First-principles data

orthorhombic AgBa2 [Pnma, orthorhombic] / PET-MAD-S 1.6 (machine-learned potential) / heat of formation: -0.2 eV per atom
monoclinic Ge2Se6Sn [C2/c, monoclinic] / hybrid DFT (HSE06) / heat of formation: -0.3 eV per atom
Ga6Te2Se3S [Cm] / revTPSS (remark: doubtful: it includes the strain energy of another functional's geometry) / heat of formation: -0.5 eV per atom
monoclinic Co3FeTi12 [C2/m, monoclinic] / optPBE-vdW (remark: doubtful: it includes the strain energy of another functional's geometry) / heat of formation: -0.2 eV per atom
tetragonal P5Ti4 [I4/m, tetragonal] / DFT (r2SCAN) / heat of formation: -1.0 eV per atom
monoclinic CuHfInS2Se [P2_1/m, monoclinic] / DFT (r2SCAN) / heat of formation: -1.0 eV per atom
cubic Ni3Rh [Pm-3m, cubic] / DFT (r2SCAN) (remark: doubtful: it includes the strain energy of another functional's geometry) / heat of formation: 0.0 eV per atom
orthorhombic BiCu4Sn3 [Pmm2, orthorhombic] / hybrid DFT (HSE06) / heat of formation: 0.0 eV per atom
trigonal Ni2Pt7 [P-31m, trigonal] / r²SCAN+rVV10 (remark: doubtful: it includes the strain energy of another functional's geometry) / heat of formation: -0.1 eV per atom
hexagonal Co2Cu3Ti3 [P-62m, hexagonal] / WC (remark: doubtful: it includes the strain energy of another functional's geometry) / heat of formation: -0.2 eV per atom
tetragonal Pd3Ti4V [P4/mmm, tetragonal] / DFT-PBEsol / heat of formation: -0.4 eV per atom
K2HgTe2 [C2/m] / r²SCAN+D3(BJ)-ATM (remark: doubtful: it relaxed to a cell whose proportions differ from the given one's by over 8%) / heat of formation: -0.9 eV per atom